* Ba2Ta2O7 (space group Imma), on the lattice of Ba2Bi2O7: hybrid DFT (HSE06) (remark: without LO-TO splitting) top zone-centre optical mode 773 cm⁻¹
* Ti2AgPdGa2 (space group P-6m2), at 12 GPa: hybrid DFT (HSE06) (remark: without LO-TO splitting) top zone-centre optical mode 309 cm⁻¹
* ZnInGaTe$_{2}$S$_{2}$ (space group P1): DFT (r2SCAN) (remark: without LO-TO splitting) top zone-centre optical mode 321 cm⁻¹
* MgCuF$_{4}$ (space group P2$_{1}$/c): SevenNet-l3i5 (machine-learned potential) (remark: without LO-TO splitting) top zone-centre optical mode 496 cm⁻¹